First-principles data

- alpha-Al2O3 (R-3c), Co in an interstitial position, charge +1, spin 1, about S6 symmetry, nucleus: Al with 6 O at 1.84 to 1.97 Å, 3.68 Å from the atom with the most spin, mean of 6 alike: HSE06 hybrid DFT (remark: the sign means little, as η is near 1) quadrupole coupling eQVzz/h of ²⁷Al -2.24 MHz, field-gradient asymmetry η 0.98
- 2H-AlN, S dopant on a N site, charge 0, spin 1/2, about Cs symmetry, nucleus: Al with 4 N at 1.90 to 1.93 Å, 2.66 Å from the atom with the most spin, mean of 2 alike: DD-PBE0 on HSE06 geometries quadrupole coupling eQVzz/h of ²⁷Al 2.04 MHz, net spin on the atom (in its Voronoi cell) 0.117 electrons